DFT results

Calculations on cubic MgHf3N in Pm-3m with DFT (LDA) yield a bulk modulus K of 160 GPa.
Calculations on rhombohedral lithium hexachloroniobate in R-3 with SevenNet-l3i5 (machine-learned potential) yield a bulk modulus K of 10 GPa.
Calculations on orthorhombic Fe3Al2B2 in Cmmm with MACE-MPA-0 (machine-learned potential) yield a bulk modulus K of 176 GPa.
With PET-MAD-S 1.6 (machine-learned potential), we obtain for Ru6Al5Ge in Cmmm a bulk modulus K of 203 GPa.
With PET-MAD-S 1.6 (machine-learned potential), we obtain for triclinic ordered AgAl0.5Ga0.5S0.5Se1.5 in P1 a bulk modulus K of 47 GPa.
Calculations on tetragonal Pt5PbP in P4/mmm with MACE-MPA-0 (machine-learned potential) yield a bulk modulus K of 189 GPa.
Calculations on TiBi2Sb in Cmc21 (on the lattice of HfBi2Sb) with MACE-MPA-0 (machine-learned potential) yield a bulk modulus K of 50 GPa.
With DFT-PBEsol, we obtain for AuPd4In in Cmmm a bulk modulus K of 178 GPa.
Calculations on tetragonal RhCd3Cu4 in I4/mmm with DFT-PBEsol yield a bulk modulus K of 128 GPa.
With PET-MAD-S 1.6+D3(BJ) (machine-learned potential), we obtain for trigonal ordered In0.125Ga0.875Se0.625S0.375 in P3m1 a bulk modulus K of 35 GPa.
With DFT-PBEsol, we obtain for orthorhombic Hf4C3Se in Cmmm a bulk modulus K of 213 GPa.
Calculations on orthorhombic Zr2Pt3 in Cmcm with PET-MAD-S 1.6 (machine-learned potential) yield a bulk modulus K of 133 GPa.